Calculated properties

Within MACE-MPA-0+D3(BJ) (machine-learned potential), Ag2GaBO4 (I-4, no. 82) is found to have a volume of 11.4 Å³/atom. Within SevenNet-l3i5 (machine-learned potential), CaYCuS3 (C2/m, no. 12) is found to have a bulk modulus of 58 GPa. KHBr2 (R-3m, no. 166) was studied in DFT-HSE06, where its mean electron effective mass equals 0.44 m_e. Al5P4As (I-4, no. 82) (2 GPa) was studied in DFT-r2SCAN, where its change in volume equals -2.150 %. Ti2NiAl3 (P3m1, no. 156) was studied in DFT (LDA) (remark: doubtful: it includes the strain energy of another functional's geometry), where its formation energy equals -0.20 eV/atom. Within PET-OMat-S (machine-learned potential), In3AlP3As (Pmm2) is found to have a lowest optical phonon at the zone centre (negative if imaginary) of 55.01 cm⁻¹. Within MS2, Y3Cu (P4/mmm, no. 123) is found to have a density of states within about 0.2 eV of the Fermi level of 1.422 states/eV per atom and a mean Fermi velocity of 2.331 10⁵ m/s. NaAgF2 (P21/m) (+2% uniaxial strain along [100]) was studied in DFT-PBEsol (remark: doubtful), where its mean electronic relative permittivity equals 3.323 and its long-wavelength refractive index (mean over directions) equals 1.823.